- CBr3F3Ge in C2/m, at 3 GPa: r2SCAN+rVV10 conduction-band effective mass 1.36 mₑ
- IrCo4Ni2 in R3m: PET-OMat-S (machine-learned potential) volume per atom 11.6 Å3/atom
- VCo2Ge in Fm-3m: WC electronic DOS in a window of about ±0.2 eV centered on the Fermi energy 1.158 states/eV per atom, mean magnitude of the group velocity on the Fermi surface 1.640 10⁵ m/s, spin polarization around the Fermi energy 27.54 %, largest local magnetic moment (spin contribution) 1.002 μB
- Nb2Si3C5 in I-4m2, -3.6% biaxial strain in the (001) plane, other dimensions held: TM electronic DOS in a window of about ±0.2 eV centered on the Fermi energy 0.253 states/eV per atom
- Tl2Se5 in C2/m: r²SCAN a-axis lattice constant 10.67 Å, lattice constant b 8.392 Å, unit cell dimension c 4.978 Å, density 6.655 g/cm³, mean nearest-neighbour distance 2.673 Å, conventional unit cell angle β 115.8 deg
- SiGeS4 in I-4, -2% biaxial strain in the (100) plane: HSE conduction-band effective mass 0.95 mₑ
- YNi2B2 in Fddd, +2% uniaxial strain along [001]: GGA-PBEsol electronic DOS in a window of about ±0.2 eV centered on the Fermi energy 0.602 states/eV per atom, energy relative to the unstrained structure 1.567 meV per atom, uniaxial stress σ (positive in tension) 1.789 GPa
- CsGeBiI6 in P-31m: TASK theoretical VBM–CBM gap 0.83 eV
- USn in Pm-3m: rVV10 (remark: doubtful: the cell is unstable against strain in DFT) elastic stiffness c11 57.02 GPa, elastic stiffness c12 80.94 GPa, elastic stiffness c44 41.49 GPa
- Sc2TaVO8 in Amm2: SevenNet-0 (machine-learned potential) compression modulus 73 GPa
- Cs3TaSe4 in I-42m: DD-RSH-CAM theoretical direct gap Eg,dir 4.430 eV
- InRhF6 in R-3: r²SCAN formation energy from the elements -2.29 eV atom⁻¹